At the HSE06 on r2SCAN geometries level, an O atom (bonded to 1 In, 1 Ga and 1 Zn; 2.70 Å from the defect) at an O vacancy holding one H (charge +1; as H on metal; the missing O was bonded to 1 In, 1 Ga and 2 Zn; nearest metals Ga at 1.9 Å, Zn at 2.0 Å, In at 2.1 Å, Zn at 2.6 Å and Ga at 3.5 Å) in amorphous InGaZnO4 cooled from the melt at 270 K/ps (remark: such values missed their lab check; a learned potential made the glass) shows a quadrupole coupling C_Q of ¹⁷O of 4.79 MHz. According to PBE0-D3(BJ)/SMD//B3LYP-D4, the aqueous cleavage of the Si-N bond of Si(NH2)3-N(SiH3)2 (a cluster model of silicon nitride) by OH⁻ with N(CH3)4⁺ (3 further explicit waters, etchant at 1 mol/L, its parts already together, associative path) (remark: this method missed its lab check) has a Gibbs energy of the reactant complex relative to the separated reactants (25 °C) of 16.9 kJ/mol, a Gibbs energy of the first transition state relative to the separated reactants (Si-O forms, 25 °C) of 53.9 kJ/mol, a Gibbs energy of the intermediate relative to the separated reactants (adduct, 25 °C) of 31.4 kJ/mol, a Gibbs energy of the second transition state relative to the separated reactants (Si-N breaks and H transfer, 25 °C) of 54.8 kJ/mol and a Gibbs energy of the product complex relative to the separated reactants (25 °C) of -25.4 kJ/mol. At the r2SCAN level, an O atom (bonded to 3 Ga; to 4 Ga without the defect; 2.17 Å from the defect) at an O vacancy (charge 0; the missing O was bonded to 3 Ga; nearest metals Ga at 1.5 Å, Ga at 1.6 Å, Ga at 2.2 Å, Ga at 3.4 Å and Ga at 3.5 Å) in Ga2O3 in the amorphous phase (remark: such values missed their lab check; a learned potential made the glass) shows a quadrupole coupling C_Q of ¹⁷O of 5.37 MHz and a field-gradient asymmetry η of 0.53. According to B2GP-PLYP-D3(BJ)//ωB97X-D3(BJ), F⁻ formation from gaseous IF4 by electron-induced ion-pair dissociation, leaving IF3⁺ (remark: not checked against measurements) has a thermochemical threshold energy at 0 K of 9.57 eV. According to HSE06, a substitutional Al impurity at the Hf site (Al_Hf) in orthorhombic HfO2 in Pca2_1 (charge 0, spin 1/2, about C1 symmetry, nucleus: O with 1 Al at 1.97 Å and 2 Hf at 2.36 to 2.44 Å, with the most spin) (remark: a lower, rearranged state exists; the electron may be partly the host's own) has an isotropic ¹⁷O hyperfine coupling a of -50.5 MHz, an axial ¹⁷O hyperfine coupling b (A∥ = a + 2b) of -124 MHz, a quadrupole coupling eQVzz/h of ¹⁷O of -13.3 MHz, a field-gradient asymmetry η of 0.29, a net spin on the atom (in its Voronoi cell) of 0.822 electrons and a net s spin on the atom (in its PAW sphere) of 0.012 electrons. At the LC-ωPBE-D3(BJ)/SMD//B3LYP-D4 level, hydrolytic Si–N scission by liquid H2O in a Si(OH)3-NH2 cluster representing silicon nitride (neat H₂O, 3 added explicit H₂O, associative route other than the lowest-lying one located) (remark: this method missed its lab check; ωB97M-V's Si-N barriers are far below those from measured etch rates) shows a Gibbs energy barrier at 25 °C (largest rise from the reactants or any minimum reached first) of 55.8 kJ/mol. At the detailed balance with unit sticking on r2SCAN+rVV10//rev-vdW-DF2 level, SiH2I2 adsorbed on Si-terminated TaSi2(10-12) (remark: the same calculation in rev-vdW-DF2 missed its lab check on binding energies; some starts fell apart, so it may be short-lived) shows a log10 of the desorption rate constant in s⁻¹ (200 °C) of 5.1, a log10 of the desorption rate constant in s⁻¹ (300 °C) of 7.1 and a log10 of the desorption rate constant in s⁻¹ (400 °C) of 8.4. According to ωB97X-D3(BJ), the gas-phase oxidative addition Rh(C2H4)Cp + SiH2Cl2 → RhH(SiHCl2)(C2H4)Cp has a Hirshfeld charge on the Rh in the product of 0.29 e. At the r2SCAN+rVV10 level, the etch step (*CH2)(*O)2SiF + HCl(g) → (*CH2)(*O)SiClF + *OH (HCl breaking the Si-O back bond; CH2 in place of one of the site's O neighbours) on α-cristobalite SiO2(101) with 4.9 single silanols per nm² (1.63 nm² cell) (remark: charges from the smooth valence density) shows a Bader charge of the reacting O atom at the transition state of -1.53 e, a Bader charge of the reacting Si atom at the transition state of 3.06 e, a Bader charge of the reacting Cl atom at the transition state of -0.73 e and a Bader charge of the reacting H atom at the transition state of 0.68 e. At the transition-state theory on optB88-vdW//r2SCAN+rVV10 level, the reaction Hf(NMe2)4 → C8H23HfN4* + H* (by C-H scission; Hf(NMe2)4 = tetrakis(dimethylamido)hafnium) at a full inhibitor layer of butylphosphonic acid (bound by BuPO3H2 → PC4H10O3* + H*; 3.8 per nm²) on bare C54-phase TiSi2(001) (surface cell area 1.57 nm², p = 10 Pa) (remark: not checked against measurements; an unconfirmed saddle; the slab has a lower form; with estimated vibrations) shows a log10 of the rate constant of the reaction from the adsorbed state in s⁻¹ (250 °C) of -7.2. According to r2SCAN+rVV10, SiH4 on unpassivated, bare Ru(10-10) (coverage 1.09 per nm², reacted: split into SiH (on Ru) and 3 × H (on Ru), 3 Si-H bonds opened) has a net Bader charge on the adsorbate's original atoms of -0.41 e and a work function change on adsorption of 0.04 eV. At the r2SCAN level, a substitutional vanadium impurity at the Zr site in rhombohedral Pb2ZrTiO6 in R3m shows a local moment on the V atom (charge -2, in its PAW sphere) of 2.31 μB. According to r2SCAN, an In atom (bonded to 5 O at 2.13 to 2.22 Å) in amorphous indium gallium zinc oxide with an atomic ratio of In:Ga:Zn = 2:1:1 (quenched sample no. 7, free of defects) (remark: such values missed their lab check, which had only other elements; a learned potential made the glass) has a quadrupole coupling C_Q of ¹¹⁵In of 270 MHz and a field-gradient asymmetry η of 0.41. According to ωB97M(2) with measured sublimation enthalpies and rev-vdW-DF2's formation energy of the solid, the reaction Ni(dmap)2(g) + 2 SiH4(g) → NiSi2(s) + CH3N(CH3)CH2C(CH3)O(g) + CH3NCH2(g) + 3/2 C2H2(g) + 11/2 H2(g) + H2O(g) (dmap: 1-dimethylamino-2-propoxide) (remark: the same calculation in ωB97M-V missed its lab check) has a reaction enthalpy at 298 K of 4.17 eV. According to LDA, monoclinic (P21/c) HfO2 with La on 6.25% of the cation sites and Ta on 6.25% of the cation sites (clamped to the polar phase's (001) plane at -2% biaxial strain, in its own lowest orientation, one quasi-random Hf28La2Ta2O64 cell) (remark: not checked against measurements) has a mean static permittivity (at fixed strain) of 18.0, a static permittivity normal to the film (at fixed strain, with its long axis along the film's normal and its twofold axis in the film's plane) of 15.2, a mean optical permittivity of 5.10, a lowest principal static permittivity (at fixed strain) of 15.0, a middle principal static permittivity (at fixed strain) of 18.8 and a highest principal static permittivity (at fixed strain) of 20.2. According to r2SCAN, an In vacancy with added 3 H near the interface of amorphous Al2O3 on bixbyite In2O3(001) (3.7 Å into the bixbyite In2O3 from interface 1) (remark: one site in one model; shallow levels aren't counted) has a stable charge across the gap of bixbyite In2O3 of 0.00 e.